(101) surface of α-cristobalite SiO₂ with a single-silanol density of 4.9 nm⁻², C atom (in C2H5F4W; bonded to 3 H and C) of the adsorbed product of the step O-WF5* + BEt3 → O-WEtF4* + BEt2F (earlier: WF6 binds at O-H and loses F as HF), coverage 0.61 per nm² by r2SCAN ΔSCF on r2SCAN+rVV10 geometries (remark: its lab check passed, but had no case like this; the product may have lower forms) => C 1s core-level binding energy (CLBE, from the surface's pre-adsorption vacuum level, aligned to one measured peak) 290.22 eV